DFT results

Calculations on As2Te2Se in #166 (temperature: 900, bands: hse06, carriers: holes, doping: 19) with AMSET without the carriers' screening of phonons (r2SCAN's bands fitted to HSE06's, with spin-orbit coupling) yield a relative contribution of polar optical phonons to hole scattering in the pure crystal at 900 K of 77 %, an inverse hole lifetime due to polar phonons in the impurity-free crystal at 900 K of 136.7 per ps and a thermoelectric power from AMSET for 10¹⁹ holes/cm³ at 900 K of 445 μV K⁻¹.
Calculations on AsI7 in #113 with r2SCAN+rVV10 yield a B0 of 6 GPa.